Computed values

| Crystal | Space group | Functional | Valence band effective density of states N<sub>v</sub> at 300 K [per cm³] | Energy separation to the next valence band of the same spin [eV] | Absolute VBM↑–VBM↓ separation [eV] |
|---|---|---|---|---|---|
| Ba3MgRhO6 | R-3c | r²SCAN | 7.6e+19 | 0.11 | 0.23 |